[DD-PBE0 on HSE06 geometries] wurtzite ZnO (P6₃mc), nickel at the zinc position, charge +1, spin 3/2, about C3v symmetry, nucleus: Zn with 4 O at 1.95 to 2.03 Å, 3.25 Å from the atom with the most spin, mean of 6 alike: quadrupole coupling eQVzz/h of ⁶⁷Zn = 11.4 MHz, net spin on the atom (in its Voronoi cell) = 0.004 electrons